DFT results

- amorphous C96H54 (a-C:H, [H] = 36 at.%), one Ne atom, at rest in the lowest-energy site of one cell, centered 2.42 Å from the nearest atom of the pristine glass, shortest contact Ne–H 2.48 Å: r²SCAN+rVV10 (remark: the glass is a bond-switching model) Bader atomic charge Q(Ne) -0.03 e, largest atomic displacement u_max (glass atoms only) 0.06 angstrom, glass strain energy 0.00 eV
- OSG network (SiCOH) of composition Si30C10O55H30 with a third as many CH3 groups as silicon atoms, one Ne atom, at rest in the lowest-energy site of one cell, centered 2.84 Å from the nearest atom of the pristine glass, shortest contact Ne–H 2.84 Å: r²SCAN+rVV10 (remark: the glass is a bond-switching model) Bader atomic charge Q(Ne) -0.01 e, largest atomic displacement u_max (glass atoms only) 0.02 angstrom, glass strain energy 0.00 eV
- hydrogenated a-SiC containing 42 atom % H (Si40C44H60 supercell), one Ne atom, bottleneck in one amorphous cell, ringed by 12 Si and 12 C atoms, centred 1.52 Å from the closest atom of the unperturbed matrix, shortest contact d(Ne–H) = 1.95 Å, at the TS: r²SCAN+rVV10 (remark: the glass is a bond-switching model) Bader atomic charge Q(Ne) -0.06 e, largest atomic displacement u_max (glass atoms only) 0.50 angstrom, glass strain energy 0.37 eV
- Si32C16O48H32 supercell representing OSG (SiCOH) with one CH2 bridge per three oxygen bridges, one Ne atom, at rest in the lowest-energy site of one cell, centered 2.75 Å from the nearest atom of the pristine glass, shortest contact Ne–H 2.76 Å: r²SCAN+rVV10 (remark: the glass is a bond-switching model) Bader atomic charge Q(Ne) -0.01 e, largest atomic displacement u_max (glass atoms only) 0.02 angstrom, glass strain energy 0.00 eV
- Si4O5N2 in non-crystalline form, one Ne atom, transition state for passage through the bottleneck of one cell (ring of 6 Si, 3 N and 3 O), centred 2.05 Å from the nearest atom of the undeformed glass, tightest contact Ne to O at 2.38 Å: r²SCAN+rVV10 (remark: a learned potential made the glass; the top is approximate, as no saddle converged) Bader atomic charge Q(Ne) -0.04 e, largest atomic displacement u_max (glass atoms only) 0.38 angstrom, glass strain energy 0.22 eV
- a-BN (sp²), one Ne atom, one cell's bottleneck, TS, ring atoms: 6 B + 6 N, center to nearest atom of undisturbed glass: 1.88 Å, shortest contact: Ne–B 2.17 Å: r²SCAN+rVV10 (remark: the glass is a bond-switching model) Bader atomic charge Q(Ne) -0.06 e, largest atomic displacement u_max (glass atoms only) 0.46 angstrom, glass strain energy 1.05 eV
- densified amorphous SiO2, one Ne atom, at one cell's bottleneck, in a ring of 8 Si and 8 O atoms, centred 2 Å from the nearest atom of the undisturbed glass, closest contact Ne to O 2.31 Å, at the transition state: r²SCAN+rVV10 (remark: the glass is a bond-switching model) Bader atomic charge Q(Ne) -0.03 e, largest atomic displacement u_max (glass atoms only) 0.48 angstrom, glass strain energy 0.19 eV
- Si3N4 in non-crystalline form, one Ne atom, saddle point at a single cell's diffusion bottleneck, in an Si5N5 ring, centered 1.69 Å from the closest atom of the guest-free glass, closest contact d(Ne–N) = 2.07 Å: r²SCAN+rVV10 (remark: a learned potential made the glass) Bader atomic charge Q(Ne) -0.09 e, largest atomic displacement u_max (glass atoms only) 0.39 angstrom, glass strain energy 1.20 eV
- Si44N62H26 model of a-SiN:H with 20% hydrogen content, one Ne atom, bottleneck in one amorphous cell, ringed by 6 Si and 6 N atoms, centred 1.18 Å from the closest atom of the unperturbed matrix, shortest contact d(Ne–H) = 1.85 Å, at the TS: r²SCAN+rVV10 (remark: the glass is a bond-switching model) Bader atomic charge Q(Ne) -0.07 e, largest atomic displacement u_max (glass atoms only) 0.75 angstrom, glass strain energy 0.69 eV
- TiO2 in non-crystalline form, one Ne atom, at rest in the lowest-energy site of one cell, centered 2.27 Å from the nearest atom of the pristine glass, shortest contact Ne–O 2.43 Å: r²SCAN+rVV10 (remark: a learned potential made the glass) Bader atomic charge Q(Ne) -0.04 e, largest atomic displacement u_max (glass atoms only) 0.18 angstrom, glass strain energy 0.07 eV
- a-SiBCN (8 at.% H, Si28B24N54C8H10 supercell), one Ne atom, at one cell's bottleneck, in a ring of 6 Si, 3 B, 2 C and 7 N atoms, centred 1.53 Å from the nearest atom of the undisturbed glass, closest contact Ne to H 1.89 Å, at the transition state: r²SCAN+rVV10 (remark: the glass is a bond-switching model) Bader atomic charge Q(Ne) -0.04 e, largest atomic displacement u_max (glass atoms only) 0.49 angstrom, glass strain energy 0.14 eV
- amorphous HfO2, one Ne atom, at one cell's bottleneck, in a ring of 4 Hf and 4 O atoms, centred 1.37 Å from the nearest atom of the undisturbed glass, closest contact Ne to O 2.12 Å, at the transition state: r²SCAN+rVV10 (remark: a learned potential made the glass; bonds of the glass change) Bader atomic charge Q(Ne) -0.06 e, largest atomic displacement u_max (glass atoms only) 0.94 angstrom, glass strain energy 1.62 eV
- SiO2 glass with six Si atoms per OH group (represented by Si36O75H6), one Ne atom, saddle point at a single cell's diffusion bottleneck, in an Si12O12 ring, centered 2.45 Å from the closest atom of the guest-free glass, closest contact d(Ne–O) = 2.58 Å: r²SCAN+rVV10 (remark: the glass is a bond-switching model) Bader atomic charge Q(Ne) -0.02 e, largest atomic displacement u_max (glass atoms only) 0.13 angstrom, glass strain energy 0.03 eV
- HfSiO4 in non-crystalline form, one Ne atom, at rest in the lowest-energy site of one cell, centered 2.7 Å from the nearest atom of the pristine glass, shortest contact Ne–O 2.73 Å: r²SCAN+rVV10 (remark: a learned potential made the glass) Bader atomic charge Q(Ne) -0.02 e, largest atomic displacement u_max (glass atoms only) 0.03 angstrom, glass strain energy 0.00 eV
- amorphous silicon oxycarbide with 9% C and no H (modelled as Si42C10O64), one Ne atom, at one cell's lowest site, centred 3 Å from the nearest atom of the undisturbed glass, closest contact Ne to O 3.01 Å, at rest: r²SCAN+rVV10 (remark: the glass is a bond-switching model) Bader atomic charge Q(Ne) -0.01 e, largest atomic displacement u_max (glass atoms only) 0.01 angstrom, glass strain energy 0.00 eV
- a-Si:H with C_H = 10 at.% (simulation cell: H12Si108), one Ne atom, at one cell's bottleneck, in a ring of 8 Si atoms, centred 2.29 Å from the nearest atom of the undisturbed glass, closest contact Ne to Si 2.47 Å, at the transition state: r²SCAN+rVV10 (remark: a learned potential made the glass) Bader atomic charge Q(Ne) -0.11 e, largest atomic displacement u_max (glass atoms only) 0.20 angstrom, glass strain energy 0.42 eV
- hydrogenated amorphous silicon carbonitride (a-SiCN:H, 39 at.% H, Si36N22C28H54 cell), one Ne atom, at rest in the lowest-energy site of one cell, centered 2.67 Å from the nearest atom of the pristine glass, shortest contact Ne–H 2.67 Å: r²SCAN+rVV10 (remark: the glass is a bond-switching model) Bader atomic charge Q(Ne) -0.02 e, largest atomic displacement u_max (glass atoms only) 0.01 angstrom, glass strain energy 0.00 eV
- amorphous AlN, one Ne atom, at one cell's lowest site, centred 2.05 Å from the nearest atom of the undisturbed glass, closest contact Ne to N 2.55 Å, at rest: r²SCAN+rVV10 (remark: a learned potential made the glass; bonds of the glass change) Bader atomic charge Q(Ne) -0.08 e, largest atomic displacement u_max (glass atoms only) 0.59 angstrom, glass strain energy 0.11 eV
- Si32P4O74 model of phosphosilicate glass with one phosphorus atom per eight silicon atoms, one Ne atom, at rest in the lowest-energy site of one cell, centered 2.96 Å from the nearest atom of the pristine glass, shortest contact Ne–O 2.96 Å: r²SCAN+rVV10 (remark: the glass is a bond-switching model) Bader atomic charge Q(Ne) -0.01 e, largest atomic displacement u_max (glass atoms only) 0.02 angstrom, glass strain energy 0.00 eV
- a-SiOCN (11 at.% H, Si40O40N18C10H14 supercell), one Ne atom, at one cell's bottleneck, in a ring of 8 Si, 1 C, 2 N and 5 O atoms, centred 2.13 Å from the nearest atom of the undisturbed glass, closest contact Ne to H 2.23 Å, at the transition state: r²SCAN+rVV10 (remark: the glass is a bond-switching model) Bader atomic charge Q(Ne) -0.02 e, largest atomic displacement u_max (glass atoms only) 0.12 angstrom, glass strain energy 0.01 eV
- Nb2O5 in non-crystalline form, one Ne atom, saddle point at a single cell's diffusion bottleneck, in an Nb7O7 ring, centered 1.17 Å from the closest atom of the guest-free glass, closest contact d(Ne–O) = 2.35 Å: r²SCAN+rVV10 (remark: a learned potential made the glass; bonds of the glass change; the top is approximate, as no saddle converged) Bader atomic charge Q(Ne) -0.04 e, largest atomic displacement u_max (glass atoms only) 1.40 angstrom, glass strain energy 0.57 eV, strain energy remaining after removal of the gas 0.20 eV
- borophosphosilicate glass with a 3:2:14 molar ratio of boron to phosphorus to silicon (model composition Si28B6P4O75), one Ne atom, at rest in the lowest-energy site of one cell, centered 2.83 Å from the nearest atom of the pristine glass, shortest contact Ne–O 2.86 Å: r²SCAN+rVV10 (remark: the glass is a bond-switching model) Bader atomic charge Q(Ne) -0.02 e, largest atomic displacement u_max (glass atoms only) 0.03 angstrom, glass strain energy 0.00 eV